Calculated properties

Crystal	Symmetry	System	Theory	Adsorption energy of atomic hydrogen at the GGA-RPBE level [eV]	Adsorption energy of atomic sulfur at the GGA-RPBE level [eV]	ΔE_H* − ΔE_S* (RPBE) [eV]
IrRh5Se8 (100)	No. 3	slab: large	RPBE	-0.25	-0.78	0.54